Computed values

1. Zn$_2$Ge$_3$O$_8$ (100) (No. 212), outermost layer half a plane of Zn, subsurface Ge$_3$O$_8$, 2 Zn, Ge$_3$O$_8$, 2 Zn, Ge$_3$O$_8$, 2 Zn and Ge$_3$O$_8$: DFT-r2SCAN surface energy 1.16 J m-2
2. Rb2SnTe5 (I4/mcm), (100) surface, ending in 2 Te over Rb2SnTe: r²SCAN+rVV10 surface energy 0.28 J m-2
3. Sr$_3$Ti$_2$O$_5$F$_4$ (101) (No. 139), outermost layer half a plane of Sr, subsurface O: DFT-r2SCAN surface energy 0.87 J m-2
4. CuNiF$_5$ (01$\bar{1}$) (No. 2), outermost layer F, subsurface F and CuNiF: DFT-r2SCAN surface energy 0.61 J m-2
5. LaNbO4 (I41/a), (101) surface, ending in LaO over O: DFT-r2SCAN surface energy 1.03 J m-2
6. TaSb$_2$ (10$\bar{1}$) (No. 12), outermost layer Sb, subsurface Sb and Ta: DFT-r2SCAN surface energy 0.89 J m-2
7. Li3PrSb2 (P-3m1), (10-10) surface, ending in Li (out of LiSb) over Sb (out of LiSb) and LiPr: DFT-r2SCAN surface energy 0.77 J m-2
8. CaMoF6 (R-3), (0001) surface, ending in half a plane of Ca over 3 F: r²SCAN+U surface energy 0.45 J m-2
9. SrPd2Sb2 (P4/nmm), (101) surface, ending in Sr over PdSb: DFT-r2SCAN surface energy 0.74 J m-2
10. L12 TaRh$_3$ (110) (No. 221), outermost layer half a plane of Rh, subsurface TaRh: DFT-r2SCAN surface energy 2.88 J m-2
11. Ba2CuF6 (I4/mmm), (104) surface, ending in 1.5 F (out of CuF6) over Ba, CuF4.5 (out of CuF6) and Ba: DFT-r2SCAN surface energy 0.53 J m-2
12. KRh$_2$P$_2$ (101) (No. 139), outermost layer P, subsurface Rh: DFT-r2SCAN surface energy 1.03 J m-2
13. BaAg2SnS4 (I222), (001) surface, ending in Ag over 2 S: DFT-r2SCAN surface energy 0.32 J m-2
14. C15 LuFe2 (Fd-3m), (100) surface, ending in half a plane of Fe over Lu: DFT-r2SCAN surface energy 1.73 J m-2
15. Ag4TeSe5 (I4/m), (001) surface, ending in Ag4TeSe5 over Ag4TeSe5: DFT-r2SCAN surface energy 0.33 J m-2
16. K$_2$MoOCl$_5$ (011) (No. 62), outermost layer KCl, subsurface Cl and OCl: r²SCAN+rVV10 surface energy 0.17 J m-2